crystal, space group, method, result
ordered MgS0.6Se0.4, Immm, HSE, volume 19 Å³/atom
AgCu8Se6, R-3, r²SCAN, density of states within about 0.4 eV of the Fermi level 0.547 states/eV per atom